Simulation summary

LDA predicts that the Pt-Pd-Al-Zn compound Pt2Pd2Al3Zn (space group Fmm2, No. 42) (remark: doubtful: it includes the strain energy of another functional's geometry) has an energy of mixing from PtPdZn2 and PtPdAl2 in the Pmmm structure of -7.699 meV/atom.
PBEsol predicts that PtPdAlZn (space group Fmmm) (remark: doubtful: the cell and its end members may not have kept one structure) has an energy of mixing from PtPdZn2 and PtPdAl2 in the Pmmm structure of -13.97 meV/atom.